Simulation summary

Compound & Symmetry & Theory & Remark & Mixing energy relative to K$_{2}$TlFeO$_{4}$ and Rb$_{2}$TlFeO$_{4}$ in the I$\bar{4}$ structure [meV/atom] \\
\hline
FeKO$_{4}$RbTl & I$\bar{4}$, no. 82 & rSCAN & not the ground state; doubtful: it includes the strain energy of another functional's geometry & 10.93 \\